Simulation summary

When Hf3NbO8 in P4/mmm is calculated with DFT-PBEsol (remark: doubtful), the mean density of states in a window of roughly ±0.4 eV centred on EF is 0.307 states/eV per atom.